| Formula | Symmetry | Case | Theory | Result |
|---|---|---|---|---|
| HfIn3 | I4/mmm, no. 139 | - | GGA-PBEsol | density of states within about 0.4 eV of the Fermi level 0.320 states/eV per atom |
| CoCuFeNi | Pmm2, no. 25 | 1 + 1 superlattice | r²SCAN | magnetic moment 1.32 μB/atom |